Computed values

compound; space group; system; theory; remark; result
In₅P₆Tl; P31m, #157; bands: hse06, direction: fastest, kelvin: 300, field: 100, length: 50, alpha: 1.11; ensemble Monte Carlo (on r2SCAN's valleys corrected by HSE06, with an input set by hand); with an input chosen by hand; "transient electron drift velocity averaged over the initial 50 nm at 100 kV/cm 5.72 10⁷ cm/s; MC-simulated electron mobility μn along the applied field 5900 cm2/V·s"
InGaSe3; R3m; bands: hse06, direction: fastest, kelvin: 300, field: 100, length: 50; ensemble Monte Carlo (on r2SCAN's valleys corrected by HSE06); -; "transient electron drift velocity averaged over the initial 50 nm at 100 kV/cm 3.26 10⁷ cm/s; MC-simulated electron mobility μn along the applied field 920 cm2/V·s"
CdMgS₂; Pmc2₁, #26; -; ensemble Monte Carlo (on r2SCAN's valleys corrected by HSE06); -; "transient electron drift velocity averaged over the initial 50 nm at 100 kV/cm 1.55 10⁷ cm/s; drift velocity of electrons in an electric field of 100 kV/cm 1.75 10⁷ cm/s"
CuGaS2; Pna21; bands: hse06, direction: fastest, kelvin: 300, field: 100, length: 50, alpha: 1.21; ensemble Monte Carlo (on r2SCAN's valleys corrected by HSE06, with an input set by hand); with an input chosen by hand; "transient electron drift velocity averaged over the initial 50 nm at 100 kV/cm 2.57 10⁷ cm/s; MC-simulated electron mobility μn along the applied field 1000 cm2/V·s"
GaInMgP₄Sn; I4̄, #82; bands: hse06, direction: fastest, kelvin: 300, field: 100, length: 50, height: 0.49; ensemble Monte Carlo (on r2SCAN's valleys corrected by HSE06, with an input set by hand); with an input chosen by hand; "transient electron drift velocity averaged over the initial 50 nm at 100 kV/cm 3.65 10⁷ cm/s; MC-simulated electron mobility μn along the applied field 2400 cm2/V·s"
Cd2ZnBeS4; I-4; bands: hse06, direction: fastest, kelvin: 300, field: 100, length: 50; ensemble Monte Carlo (on r2SCAN's valleys corrected by HSE06); -; "transient electron drift velocity averaged over the initial 50 nm at 100 kV/cm 1.87 10⁷ cm/s; MC-simulated electron mobility μn along the applied field 370 cm2/V·s"
CdMgTe₂; I4̄2d, #122; bands: hse06, direction: fastest, kelvin: 300, field: 100, length: 50; ensemble Monte Carlo (on r2SCAN's valleys corrected by HSE06); -; "transient electron drift velocity averaged over the initial 50 nm at 100 kV/cm 2.91 10⁷ cm/s; MC-simulated electron mobility μn along the applied field 610 cm2/V·s"
BeLiP; F4̄3m, #216; bands: hse06, direction: fastest, kelvin: 300, field: 100, length: 50, screening: 0.054, deformation: 0.71; ensemble Monte Carlo (on r2SCAN's valleys corrected by HSE06, with an input set by hand); with an input chosen by hand; "transient electron drift velocity averaged over the initial 50 nm at 100 kV/cm 1.65 10⁷ cm/s; MC-simulated electron mobility μn along the applied field 780 cm2/V·s"
Cd2InAsS2; Cmc21; bands: hse06, direction: fastest, kelvin: 300, field: 100, length: 50; ensemble Monte Carlo (on r2SCAN's valleys corrected by HSE06); -; "transient electron drift velocity averaged over the initial 50 nm at 100 kV/cm 3.98 10⁷ cm/s; MC-simulated electron mobility μn along the applied field 1400 cm2/V·s"
AsGaMgSe₄Zn₃; R3m, #160; bands: hse06, direction: fastest, kelvin: 300, field: 100, length: 50; ensemble Monte Carlo (on r2SCAN's valleys corrected by HSE06); -; "transient electron drift velocity averaged over the initial 50 nm at 100 kV/cm 3.83 10⁷ cm/s; MC-simulated electron mobility μn along the applied field 1300 cm2/V·s"
AsCd₂GaS₂; Pmn2₁, #31; bands: hse06, direction: fastest, kelvin: 300, field: 100, length: 50; ensemble Monte Carlo (on r2SCAN's valleys corrected by HSE06); -; "transient electron drift velocity averaged over the initial 50 nm at 100 kV/cm 3.66 10⁷ cm/s; MC-simulated electron mobility μn along the applied field 1500 cm2/V·s"
MgCdSn2P4; I-4; bands: hse06, direction: fastest, kelvin: 300, field: 100, length: 50; ensemble Monte Carlo (on r2SCAN's valleys corrected by HSE06); -; "transient electron drift velocity averaged over the initial 50 nm at 100 kV/cm 3.34 10⁷ cm/s; MC-simulated electron mobility μn along the applied field 2500 cm2/V·s"
GeSiS4; P-4m2; -; ensemble Monte Carlo (on r2SCAN's valleys corrected by HSE06); -; "transient electron drift velocity averaged over the initial 50 nm at 100 kV/cm 1.14 10⁷ cm/s; drift velocity of electrons in an electric field of 100 kV/cm 1.22 10⁷ cm/s"
MgHgSn2P4; I-4; bands: hse06, direction: fastest, kelvin: 300, field: 100, length: 50; ensemble Monte Carlo (on r2SCAN's valleys corrected by HSE06); -; "transient electron drift velocity averaged over the initial 50 nm at 100 kV/cm 4.37 10⁷ cm/s; MC-simulated electron mobility μn along the applied field 3100 cm2/V·s"
HgMg₃S₄; P4̄m2, #115; bands: hse06, direction: fastest, kelvin: 300, field: 100, length: 50; ensemble Monte Carlo (on r2SCAN's valleys corrected by HSE06); -; "transient electron drift velocity averaged over the initial 50 nm at 100 kV/cm 1.23 10⁷ cm/s; MC-simulated electron mobility μn along the applied field 190 cm2/V·s"
Cd₅I₄P₂; P31m, #157; bands: hse06, direction: fastest, kelvin: 300, field: 100, length: 50; ensemble Monte Carlo (on r2SCAN's valleys corrected by HSE06); -; "transient electron drift velocity averaged over the initial 50 nm at 100 kV/cm 2.17 10⁷ cm/s; MC-simulated electron mobility μn along the applied field 320 cm2/V·s"
AlInMgS₄; I4̄, #82; bands: hse06, direction: fastest, kelvin: 300, field: 100, length: 50; ensemble Monte Carlo (on r2SCAN's valleys corrected by HSE06); -; "transient electron drift velocity averaged over the initial 50 nm at 100 kV/cm 1.29 10⁷ cm/s; MC-simulated electron mobility μn along the applied field 230 cm2/V·s"